HfC (space group Fm-3m, #225), bound H–vacancy pair, with the vacancy on the C site,, H coordinated by 6 Hf; PBEsol on rescaled r²SCAN geometries (remark: not checked against measurements); ZPE-uncorrected E$_{bind}$(H_i–vacancy) with attraction taken as positive: 1.67 eV; vacancy trap binding energy for the hydrogen interstitial (attraction positive, r2SCAN ZPVE included): 1.84 eV
Al (space group Fm-3m, #225), one hydrogen atom captured by a single vacancy, H coordinated by 3 Al; RPBE on rescaled r²SCAN geometries; ZPE-uncorrected E$_{bind}$(H_i–vacancy) with attraction taken as positive: 0.40 eV; vacancy trap binding energy for the hydrogen interstitial (attraction positive, r2SCAN ZPVE included): 0.41 eV
Mo$_{2}$C (space group Pbcn, #60), bound H–vacancy pair, with the vacancy on the C site,, H coordinated by 6 Mo; PBEsol on rescaled r²SCAN geometries (remark: not checked against measurements); ZPE-uncorrected E$_{bind}$(H_i–vacancy) with attraction taken as positive: 0.62 eV; vacancy trap binding energy for the hydrogen interstitial (attraction positive, r2SCAN ZPVE included): 0.60 eV
Ni$_{3}$Si (space group Pm-3m, #221), bound H–vacancy pair, with the vacancy on the Si site,, H coordinated by 3 Ni; RPBE on rescaled r²SCAN geometries (remark: not checked against measurements); ZPE-uncorrected E$_{bind}$(H_i–vacancy) with attraction taken as positive: 0.29 eV; vacancy trap binding energy for the hydrogen interstitial (attraction positive, r2SCAN ZPVE included): 0.28 eV
RhSi (space group Pnma, #62), bound H–vacancy pair, with the vacancy on the Rh site,, H coordination: 1 Rh + 1 Si; r²SCAN (remark: not checked against measurements); ZPE-uncorrected E$_{bind}$(H_i–vacancy) with attraction taken as positive: 0.54 eV; E$_{b}$ of interstitial H to the vacancy (with ZPE, E$_{b}$ > 0 for attraction): 0.50 eV
V (space group Im-3m, #229), one hydrogen atom captured by a single vacancy, H coordinated by 5 V; PBEsol on rescaled r²SCAN geometries (remark: run without spin, though r2SCAN would give the crystal moments); ZPE-uncorrected E$_{bind}$(H_i–vacancy) with attraction taken as positive: 0.38 eV; vacancy trap binding energy for the hydrogen interstitial (attraction positive, r2SCAN ZPVE included): 0.45 eV
Ti$_{2}$AlC (space group P6$_{3}$/mmc, #194), bound H–vacancy pair, with the vacancy on the Al site,, H coordinated by 3 Ti; PBEsol on rescaled r²SCAN geometries (remark: not checked against measurements); ZPE-uncorrected E$_{bind}$(H_i–vacancy) with attraction taken as positive: 0.61 eV; vacancy trap binding energy for the hydrogen interstitial (attraction positive, r2SCAN ZPVE included): 0.64 eV
Hf (space group P6$_{3}$/mmc, #194), one hydrogen atom captured by a single vacancy, H coordinated by 3 Hf; RPBE on rescaled r²SCAN geometries; ZPE-uncorrected E$_{bind}$(H_i–vacancy) with attraction taken as positive: 0.43 eV; vacancy trap binding energy for the hydrogen interstitial (attraction positive, r2SCAN ZPVE included): 0.46 eV
TiAl (space group P4/mmm), H trapped at a vacancy of Al, H next to 4 Ti; r²SCAN (remark: not checked against measurements; run without spin, though r2SCAN would give the crystal moments); ZPE-uncorrected E$_{bind}$(H_i–vacancy) with attraction taken as positive: 0.68 eV; E$_{b}$ of interstitial H to the vacancy (with ZPE, E$_{b}$ > 0 for attraction): 0.67 eV
MoC (space group P-6m2), H trapped at a vacancy of Mo, H next to 1 C; r²SCAN+rVV10 on rescaled r²SCAN geometries (remark: not checked against measurements); ZPE-uncorrected E$_{bind}$(H_i–vacancy) with attraction taken as positive: 0.94 eV; vacancy trap binding energy for the hydrogen interstitial (attraction positive, r2SCAN ZPVE included): 0.96 eV
Al$_{3}$Sc (space group Pm-3m, #221), bound H–vacancy pair, with the vacancy on the Al site,, H coordination: 1 Al + 2 Sc; r²SCAN+rVV10 on rescaled r²SCAN geometries (remark: not checked against measurements); ZPE-uncorrected E$_{bind}$(H_i–vacancy) with attraction taken as positive: 0.65 eV; vacancy trap binding energy for the hydrogen interstitial (attraction positive, r2SCAN ZPVE included): 0.67 eV
Mo (space group Im-3m, #229), one hydrogen atom captured by a single vacancy, H coordinated by 5 Mo; RPBE on rescaled r²SCAN geometries; ZPE-uncorrected E$_{bind}$(H_i–vacancy) with attraction taken as positive: 0.96 eV; vacancy trap binding energy for the hydrogen interstitial (attraction positive, r2SCAN ZPVE included): 1.09 eV
NiSi (space group Pnma, #62), bound H–vacancy pair, with the vacancy on the Si site,, H coordinated by 3 Ni; PBEsol on rescaled r²SCAN geometries (remark: not checked against measurements); ZPE-uncorrected E$_{bind}$(H_i–vacancy) with attraction taken as positive: 1.19 eV; vacancy trap binding energy for the hydrogen interstitial (attraction positive, r2SCAN ZPVE included): 1.19 eV
W$_{2}$C (space group P-31m, #162), bound H–vacancy pair, with the vacancy on the W site,, H coordination: 3 W + 1 C; PBEsol on rescaled r²SCAN geometries (remark: not checked against measurements); ZPE-uncorrected E$_{bind}$(H_i–vacancy) with attraction taken as positive: 0.59 eV; vacancy trap binding energy for the hydrogen interstitial (attraction positive, r2SCAN ZPVE included): 0.50 eV
MoP (space group P-6m2, #187), bound H–vacancy pair, with the vacancy on the Mo site,, H coordinated by 2 Mo; r²SCAN (remark: not checked against measurements); ZPE-uncorrected E$_{bind}$(H_i–vacancy) with attraction taken as positive: 0.50 eV; E$_{b}$ of interstitial H to the vacancy (with ZPE, E$_{b}$ > 0 for attraction): 0.52 eV
IrAl (space group Pm-3m, #221), bound H–vacancy pair, with the vacancy on the Ir site,, H coordination: 1 Ir + 4 Al; r²SCAN (remark: not checked against measurements; the real crystal is probably full of vacancies, unlike this ideal one); ZPE-uncorrected E$_{bind}$(H_i–vacancy) with attraction taken as positive: 0.97 eV; E$_{b}$ of interstitial H to the vacancy (with ZPE, E$_{b}$ > 0 for attraction): 0.95 eV
Ta$_{2}$AlC (space group P6$_{3}$/mmc, #194), bound H–vacancy pair, with the vacancy on the C site,, H coordinated by 6 Ta; PBEsol on rescaled r²SCAN geometries (remark: not checked against measurements); ZPE-uncorrected E$_{bind}$(H_i–vacancy) with attraction taken as positive: 0.97 eV; vacancy trap binding energy for the hydrogen interstitial (attraction positive, r2SCAN ZPVE included): 1.00 eV
Ti$_{2}$AlN (space group P6$_{3}$/mmc, #194), bound H–vacancy pair, with the vacancy on the Al site,, H coordinated by 3 Ti; PBEsol on rescaled r²SCAN geometries (remark: not checked against measurements); ZPE-uncorrected E$_{bind}$(H_i–vacancy) with attraction taken as positive: 1.12 eV; vacancy trap binding energy for the hydrogen interstitial (attraction positive, r2SCAN ZPVE included): 1.08 eV
RuSi (space group Pm-3m, #221), bound H–vacancy pair, with the vacancy on the Ru site,, H coordination: 1 Ru + 4 Si; RPBE on rescaled r²SCAN geometries (remark: not checked against measurements); ZPE-uncorrected E$_{bind}$(H_i–vacancy) with attraction taken as positive: 0.90 eV; vacancy trap binding energy for the hydrogen interstitial (attraction positive, r2SCAN ZPVE included): 0.93 eV
PtAl$_{2}$ (space group Fm-3m, #225), bound H–vacancy pair, with the vacancy on the Al site,, H coordination: 1 Pt + 1 Al; PBEsol on rescaled r²SCAN geometries (remark: not checked against measurements); ZPE-uncorrected E$_{bind}$(H_i–vacancy) with attraction taken as positive: 0.55 eV; vacancy trap binding energy for the hydrogen interstitial (attraction positive, r2SCAN ZPVE included): 0.55 eV